[r2SCAN] Cs2PbBr4 [C2/m]: static ε_r = 13
[r2SCAN] Ba2BeN2 [I4/mmm, no. 139], +1.5% uniaxial strain along [100] (remark: doubtful): static ε_r = 37
[PBEsol] AgCu2VSe4 [P-42m, no. 111] (remark: doubtful): static ε_r = 9
[N12] HfSn2O6 [P-31m, no. 162], +1.2% uniaxial strain along [0001]: static ε_r = 17
[r2SCAN] Na2Ga2OSe3 [C2, no. 5]: static ε_r = 10
[PBEsol] ScBiO4 [P2/c, no. 13] (remark: doubtful): static ε_r = 20
[PBEsol] Mg5S2Se2Te [R3m, no. 160]: static ε_r = 7
[r2SCAN+D3(BJ)] Be6S5O [P31m], +1.6% biaxial strain in the (0001) plane: static ε_r = 8
[PBEsol] In2Al2P3As [P3m1, no. 156], on the lattice of Ga2Al2P3As: static ε_r = 11
[r2SCAN] SrLaPSe [R3m]: static ε_r = 18
[r2SCAN] RbHS [P21/m], +1.5% biaxial strain in the (010) plane, other dimensions held: static ε_r = 6
[PBEsol] Mg2PbGeN4 [Pmn2_1, no. 31], on the lattice of Mg2SnGeN4 (remark: doubtful): static ε_r = 11
[PBEsol] GeSe2 [I-42d, no. 122], +3% biaxial strain in the (110) plane: static ε_r = 12
[PBEsol] Ba2CN2O [R-3m, no. 166]: static ε_r = 23
[r2SCAN] Sr2AuO2I [R-3m, no. 166]: static ε_r = 8
[PBEsol] SrSnN2 [I-42d, no. 122] (remark: doubtful): static ε_r = 16
[r2SCAN] w-BN [P63mc], +3.38% shear strain between [1-100] and [11-20]: static ε_r = 7 [measured: unstrained BN (cubic): static permittivity = 7.1 (polycrystal, 298 K, hot-pressed compact of crystallites, infrared reflectivity oscillator analysis)]
[PBEsol] Sr2SeH2 [I4/mmm, no. 139], +4.5% shear strain between [110] and [001]: static ε_r = 13
[r2SCAN] Mg2SeTe [I-42d, no. 122], +2.4% biaxial strain in the (001) plane: static ε_r = 7
[PBEsol] NaAlAsH [P6_3mc, no. 186], at 3 GPa: static ε_r = 10
[PBEsol] Sr3LaY3O9 [R3, no. 146]: static ε_r = 20
[r2SCAN] BaInO6I [P312]: static ε_r = 9
[r2SCAN] delafossite CuGaO2 [R-3m, no. 166], at 2.5 GPa: static ε_r = 10
[PBEsol] CsRbO [F-43m, no. 216]: static ε_r = 13
[PBEsol] Sr5TeS3Se [Cm, no. 8]: static ε_r = 12
[r2SCAN] ZnGaAsO [Pca2_1, no. 29] (remark: doubtful): static ε_r = 14
[r2SCAN] MgZn3S2Se2 [R3m, no. 160]: static ε_r = 8
[SG4] FrCdCl3 [Pm-3m, no. 221]: static ε_r = 12
[PBEsol] Li2BaGeSe2S2 [Fmm2, no. 42]: static ε_r = 10
[PBEsol] ZnGa2STe2Se [P1, no. 1], +1.6% biaxial strain in the (100) plane, other dimensions held (remark: doubtful): static ε_r = 12
[r2SCAN] AgAlO2 [Pna2_1, no. 33], -3.6% biaxial strain in the (001) plane, other dimensions held: static ε_r = 8
[r2SCAN] chalcopyrite AgAlS2: static ε_r = 8